First-principles data

| compound | space group | case | functional | remark | result | lab value |
|---|---|---|---|---|---|---|
| PdRhP | #129 | - | DFT-HSE06 | - | lowest optical-branch frequency at the BZ center (negative for an imaginary mode) 33.53 cm-1 | - |
| Ni4Co | #139 | - | SevenNet-l3i5 (machine-learned potential) | - | lowest optical-branch frequency at the BZ center (negative for an imaginary mode) 127.6 cm-1 | - |
| NbCaNO2 | #140 | - | PET-OMat-S (machine-learned potential) | - | lowest optical-branch frequency at the BZ center (negative for an imaginary mode) -300.4 cm-1 | - |
| Li2InNaRb4Te4 | #121 | - | PET-OMat-S (machine-learned potential) | - | lowest optical-branch frequency at the BZ center (negative for an imaginary mode) 27.68 cm-1 | - |
| Ni2PbGa2 | P63/mmc | - | DFT-HSE06 | - | lowest optical-branch frequency at the BZ center (negative for an imaginary mode) 58.88 cm-1 | - |
| HfGe2Si3N8 | Cc | - | DFT-r2SCAN | - | lowest optical-branch frequency at the BZ center (negative for an imaginary mode) 94.05 cm-1; ⟨ε∞⟩ 4.637; directionally averaged long-wavelength refractive index 2.153 | - |
| WZr4C4 | #87 | - | DFT-HSE06 | - | lowest optical-branch frequency at the BZ center (negative for an imaginary mode) 162.7 cm-1 | - |
| MnAg2SeO6 | #146 | - | SevenNet-0+D3(BJ) (machine-learned potential) | - | lowest optical-branch frequency at the BZ center (negative for an imaginary mode) 86.27 cm-1 | - |
| K2TaNbO6 | Cm | +2% uniaxial strain along [001] | DFT-r2SCAN | - | lowest optical-branch frequency at the BZ center (negative for an imaginary mode) 80.68 cm-1; ⟨ε∞⟩ 4.798; directionally averaged long-wavelength refractive index 2.191 | KTa0.5Nb0.5O3 (alloy): refractive index = 2.275 (film, at 488 nm) |
| Mn4Rh4CuIr3Si4 | P-43m | - | MACE-MPA-0 (machine-learned potential) | - | lowest optical-branch frequency at the BZ center (negative for an imaginary mode) 56.51 cm-1 | - |
| AlInPAs | #25 | - | MACE-MPA-0 (machine-learned potential) | - | lowest optical-branch frequency at the BZ center (negative for an imaginary mode) 84.89 cm-1 | - |
| K2O | #62 | - | MACE-MPA-0 (machine-learned potential) | - | lowest optical-branch frequency at the BZ center (negative for an imaginary mode) 53.33 cm-1 | - |
| InLiC | #194 | - | DFT-PBEsol | - | lowest optical-branch frequency at the BZ center (negative for an imaginary mode) -215.8 cm-1 | - |
| C4H6Cl10Si4 | #2 | - | HSE06+D3(BJ) | - | lowest optical-branch frequency at the BZ center (negative for an imaginary mode) 35.78 cm-1 | - |
| Ga2ZnMg6 | #189 | - | SevenNet-l3i5 (machine-learned potential) | - | lowest optical-branch frequency at the BZ center (negative for an imaginary mode) 56.69 cm-1 | - |
| EuPd5 | P6/mmm | - | PET-OMat-S (machine-learned potential) | - | lowest optical-branch frequency at the BZ center (negative for an imaginary mode) 43.13 cm-1 | - |
| MnRaTeO6 | #149 | - | SCAN | - | lowest optical-branch frequency at the BZ center (negative for an imaginary mode) 73.41 cm-1 | - |
| H5PCl2 | #44 | - | SevenNet-l3i5+D3(BJ) (machine-learned potential) | - | lowest optical-branch frequency at the BZ center (negative for an imaginary mode) 56.27 cm-1 | - |
| CaBa2As2 | #72 | - | PET-OMAD-S (machine-learned potential) | - | lowest optical-branch frequency at the BZ center (negative for an imaginary mode) 47.53 cm-1 | - |
| Ti2BAs | #63 | - | DFT-PBEsol | - | lowest optical-branch frequency at the BZ center (negative for an imaginary mode) 94.26 cm-1 | - |
| Al3Pd2U | #191 | - | MACE-MPA-0 (machine-learned potential) | not the ground state | lowest optical-branch frequency at the BZ center (negative for an imaginary mode) 83.52 cm-1 | - |
| CdGeTeO6 | P312 | - | DFT-PBEsol | - | lowest optical-branch frequency at the BZ center (negative for an imaginary mode) 123.8 cm-1; ⟨ε∞⟩ 4.184; directionally averaged long-wavelength refractive index 2.046; optical birefringence (extraordinary minus ordinary) -0.152 | - |
| Al2SeS | #160 | - | PET-OMat-S+D3(BJ) (machine-learned potential) | - | lowest optical-branch frequency at the BZ center (negative for an imaginary mode) 63.42 cm-1 | - |
| Ga7NP6 | I-4m2 | - | PET-MAD-S 1.6+D3(BJ) (machine-learned potential) | - | lowest optical-branch frequency at the BZ center (negative for an imaginary mode) 63.48 cm-1 | - |
| Ir9TaV2 | #123 | - | DFT-PBEsol | - | lowest optical-branch frequency at the BZ center (negative for an imaginary mode) 89.40 cm-1 | - |
| Ag4SbBi | F-43m | - | SevenNet-l3i5 (machine-learned potential) | - | lowest optical-branch frequency at the BZ center (negative for an imaginary mode) -33.38 cm-1 | - |
| CaTiSeO6 | P312 | - | DFT-PBEsol | - | lowest optical-branch frequency at the BZ center (negative for an imaginary mode) 96.46 cm-1; ⟨ε∞⟩ 4.476; directionally averaged long-wavelength refractive index 2.116; optical birefringence (extraordinary minus ordinary) -0.427 | - |
| Sc2GeO5 | C2/c | +1% uniaxial strain along [010] | DFT-r2SCAN | - | lowest optical-branch frequency at the BZ center (negative for an imaginary mode) 99.43 cm-1; ⟨ε∞⟩ 3.672; directionally averaged long-wavelength refractive index 1.916 | - |
| Na2CsAs | #160 | - | DFT-PBEsol | - | lowest optical-branch frequency at the BZ center (negative for an imaginary mode) 42.51 cm-1 | - |
| In4Fe3Mn | #123 | - | MACE-MPA-0 (machine-learned potential) | - | lowest optical-branch frequency at the BZ center (negative for an imaginary mode) 55.41 cm-1 | - |
| PbPt2Y | #194 | - | PET-OMat-S (machine-learned potential) | - | lowest optical-branch frequency at the BZ center (negative for an imaginary mode) 45.30 cm-1 | - |
| Zn4HgCd3Te8 | #160 | - | Stillinger-Weber (force field) | - | lowest optical-branch frequency at the BZ center (negative for an imaginary mode) 17.59 cm-1 | - |